unsupported 6-cation-layer ZrO2 (101) slab cleaved from the tetragonal P42/nmc phase, both faces clean, 1 O vacancy and 1 substitutional Sr (Zr site, mid-film) per 45 Å² cell, (hkl) in the 3.6 × 3.6 × 5.2 Å setting by r2SCAN on r2SCAN+rVV10 geometries (remark: not checked against measurements; the doped film is only metastable) -> solution energy (taking up rock-salt SrO and giving off monoclinic ZrO2) 0.116 eV per Sr, magnitude of the change on doping in the vacuum-level step 0.15 eV
freestanding (-111)-oriented monoclinic Hf0.5Zr0.5O2 (P21/c) thin film with a thickness of 6 cation layers, Hf and Zr in alternate planes, bare, doped with 1 Sr for Hf and 1 O vacancy per 44 Å² cell, dopants in the outermost cation layer by one-shot HSE06 on r2SCAN+rVV10 orbitals and geometries (remark: not checked against measurements) -> solution energy (taking up rock-salt SrO and giving off monoclinic HfO2) -0.935 eV per Sr